First-principles data

Crystal & Symmetry & System & Theory & Remark & Result & experiment \\
\hline
CuAu-ordered GaAlN2 & P-4m2 & neutral Ga vacancy, 32-atom cell & PBE & - & total spin moment m$_{s}$ of the cell 3.001 μ_B; largest local magnetic moment (spin contribution) 0.423 μ_B & - \\
Bi2O2Se & I4/mmm & (101) surface, 11.1 Å film & revPBE & - & VBM depth below vacuum 4.4 eV & Bi2O2Se (I4/mmm): ionisation energy 5.1 eV (n-type, valence band level) \\
TiMoN$_{2}$(11-20) & P-6m2 & slab thickness = 7.2 Å & PBE & - & surface formation energy 2.6 J m⁻² & - \\
Cs$_{2}$PtC$_{2}$ & P-3m1 & $\mathrm{Ir_{Pt}}$ center, 1 in every 6 substituted & r2SCAN & doubtful & ΔE$_{sub}$ 1.7 eV & - \\